When Bi2CuSnSe5 in Cmc21 is calculated with r2SCAN+rVV10, the elastic constant (C44) is 15.2 GPa, the elastic constant (C55) is 19.3 GPa and the elastic constant (C66) is 19.5 GPa.

When HfZrP2S2 in Imm2 is calculated with DFT (r2SCAN), the elastic constant (C11) is 196 GPa, the elastic constant (C12) is 49.1 GPa, the elastic constant (C13) is 70.4 GPa, the elastic constant (C22) is 338 GPa, the elastic constant (C23) is 70.2 GPa and the elastic constant (C33) is 221 GPa.

When KGe3As3 in Pnma is calculated with r2SCAN+rVV10, the elastic constant (C11) is 36.1 GPa, the elastic constant (C12) is 23.8 GPa, the elastic constant (C13) is 5.2 GPa, the elastic constant (C22) is 105 GPa, the elastic constant (C23) is 6.8 GPa and the elastic constant (C33) is 20.5 GPa.

When TiNb2Pd in P4mm is calculated with DFT (r2SCAN), the elastic constant (C11) is 233 GPa, the elastic constant (C12) is 154 GPa, the elastic constant (C13) is 122 GPa, the elastic constant (C33) is 248 GPa, the elastic constant (C44) is 52.0 GPa and the elastic constant (C66) is 55.9 GPa.

We ran DFT (r2SCAN) on AgSbF6 in Ia-3 and found that its elastic constant (C11) is 51.7 GPa, its elastic constant (C12) is 27.7 GPa and its elastic constant (C44) is 13.0 GPa.

When V5MoCr4 in P4/mmm is calculated with DFT (r2SCAN), the elastic constant (C11) is 293 GPa, the elastic constant (C12) is 60.8 GPa, the elastic constant (C13) is 78.1 GPa, the elastic constant (C33) is 286 GPa, the elastic constant (C44) is 42.1 GPa and the elastic constant (C66) is 51.5 GPa.

We ran r2SCAN+rVV10 on KBaBi in P63/mmc and found that its elastic constant (C11) is 42.9 GPa, its elastic constant (C12) is 23.6 GPa, its elastic constant (C13) is 8.5 GPa, its elastic constant (C33) is 45.3 GPa and its elastic constant (C44) is 16.0 GPa.

We ran DFT (r2SCAN) on SrCaCuGe3 in Fmmm and found that its elastic constant (C44) is 30.8 GPa, its elastic constant (C55) is 58.6 GPa and its elastic constant (C66) is 35.0 GPa.

We ran r2SCAN+rVV10 on V(SH)S in P21/m (remark: elastically unstable) and found that its elastic constant (C11) is 113 GPa, its elastic constant (C12) is 32.8 GPa, its elastic constant (C13) is 3.6 GPa, its elastic constant (C22) is 118 GPa, its elastic constant (C23) is 9.2 GPa and its elastic constant (C33) is 54.9 GPa.

We ran DFT (r2SCAN) on Ag7NbS6 in Pc and found that its elastic constant (C44) is 10.0 GPa, its elastic constant (C55) is 13.4 GPa, its elastic constant (C66) is 11.2 GPa, its elastic constant (C15) is -1.8 GPa, its elastic constant (C25) is -0.3 GPa and its elastic constant (C35) is -4.3 GPa.

When CsLi2Cl3 in Pbcn is calculated with r2SCAN+rVV10, the elastic constant (C11) is 46.5 GPa, the elastic constant (C12) is 6.2 GPa, the elastic constant (C13) is 10.2 GPa, the elastic constant (C22) is 35.9 GPa, the elastic constant (C23) is 17.0 GPa and the elastic constant (C33) is 41.7 GPa.

When C18H15AgN4O4 in P-1 is calculated with r2SCAN+rVV10, the elastic constant (C44) is 3.1 GPa, the elastic constant (C55) is 15.8 GPa, the elastic constant (C66) is 8.3 GPa, the elastic constant (C14) is -1.0 GPa, the elastic constant (C15) is 15.8 GPa and the elastic constant (C16) is -9.3 GPa.

When Ag3PtF7 in Cm is calculated with DFT (r2SCAN), the elastic constant (C11) is 55.7 GPa, the elastic constant (C12) is 42.2 GPa, the elastic constant (C13) is 41.0 GPa, the elastic constant (C22) is 61.0 GPa, the elastic constant (C23) is 44.9 GPa and the elastic constant (C33) is 64.5 GPa.

We ran r2SCAN+rVV10 on barium disulfide (BaS2) in I4/mcm and found that its elastic constant (C11) is 69.8 GPa, its elastic constant (C12) is 48.8 GPa, its elastic constant (C13) is 29.7 GPa, its elastic constant (C33) is 82.8 GPa, its elastic constant (C44) is 21.6 GPa and its elastic constant (C66) is 38.4 GPa.

We ran DFT (r2SCAN) on CaMgCu10 in Pmmm and found that its elastic constant (C44) is 43.9 GPa, its elastic constant (C55) is 44.9 GPa and its elastic constant (C66) is 47.4 GPa.

When Ba2Mg2Zn3 in C2/m is calculated with DFT (r2SCAN), the elastic constant (C46) is -6.0 GPa.